NbMoPt6 [P-6m2] | HSE | ΔHf -0.54 eV/atom
Cd4SSe2Te [I-42m] | HSE | ΔHf -0.72 eV/atom
Sn2Ge2STe3 [R3m] | LDA | ΔHf -0.22 eV/atom
Hg4Si3GeTe4 [P3m1] | HSE (remark: doubtful: it includes the strain energy of another functional's geometry) | ΔHf 0.14 eV/atom
SrSiO3 [Pm-3m] | rev-vdW-DF2 | ΔHf -2.99 eV/atom; vs measured: SrSiO3 (C2/c): formation enthalpy -1633.9 kJ/mol (298 K)
In2Ga3Sb2As3 [Imm2] | HSE | ΔHf -0.30 eV/atom
Mo4Ir3Pt [Cmm2] | GGA-PBEsol | ΔHf -0.36 eV/atom
HgInAsSe [R3m] | LDA | ΔHf -0.23 eV/atom
Ba4As9P3 [P1] | LDA (remark: doubtful: it includes the strain energy of another functional's geometry) | ΔHf -0.62 eV/atom
GeSi5C2 [P3m1] | AM05 (remark: doubtful: it includes the strain energy of another functional's geometry) | ΔHf 0.35 eV/atom
Al5GaSn [P4/mmm] | HSE | ΔHf 0.17 eV/atom
Mg4STe3 [Pmn21] | PET-OMat-S (machine-learned potential) | ΔHf -1.00 eV/atom
TiSiO4 [I-4m2] | mBEEF | ΔHf -3.04 eV/atom
HfW2N3 [R32] | OFR2 | ΔHf -0.92 eV/atom
In2H2O2SeS [Pm] | r²SCAN | ΔHf -1.10 eV/atom
Cs2PbSb2 [Ibam] | r²SCAN+SOC (remark: doubtful: it includes the strain energy of another functional's geometry) | ΔHf -0.44 eV/atom
Cd2Sn2S3Se [Cm] | GGA-PBEsol | ΔHf -0.49 eV/atom
Be4ZnS5 [R3m] | SevenNet-l3i5+D3(BJ) (machine-learned potential) | ΔHf -1.07 eV/atom
Rb2ZnSiTe4 [I-42m] | r²SCAN | ΔHf -0.75 eV/atom
Li2ZnGeTe4 [I-4] | PET-OMat-S (machine-learned potential) | ΔHf -0.54 eV/atom
VTaRh6 [P4/mmm] | r²SCAN+SOC | ΔHf -0.52 eV/atom
BaIn2Sb [P4mm] | GGA-PBEsol | ΔHf -0.52 eV/atom
Cu2CdSiSeTe3 [Cm] | r²SCAN+rVV10+SOC | ΔHf -0.25 eV/atom
NbNi2Cu [I4/mmm] | HSE | ΔHf -0.10 eV/atom